DFT results

Sr2NCl (R-3m) / HSE06 under pressure (with r2SCAN's cells and pressures) / volume deformation potential aV of the smallest direct HSE06 gap 2.07 eV
scheelite-type AgTcO4 (I41/a) / HSE06 under pressure (with r2SCAN's cells and pressures) / volume deformation potential aV of the smallest direct HSE06 gap 4.94 eV
Ca8Se7 (Fm-3m) / HSE06 under pressure (with r2SCAN's cells and pressures) / volume deformation potential aV of the smallest direct HSE06 gap -0.40 eV
Cs2InAlF6 (Fm-3m) / HSE06 under pressure (with r2SCAN's cells and pressures) / volume deformation potential aV of the smallest direct HSE06 gap 1.64 eV
LiAuCl2 (R-3m) / HSE06 under pressure (with r2SCAN's cells and pressures) / volume deformation potential aV of the smallest direct HSE06 gap 1.73 eV
Cs2Rb2BeP2 (R-3m) / HSE06 under pressure (with r2SCAN+rVV10's cells and pressures) / volume deformation potential aV of the smallest direct HSE06 gap -4.40 eV